{"formula": "Cu5W", "sg": "R32", "xc": "HSE06", "magnetic moment per atom [μB per atom]": 0.28}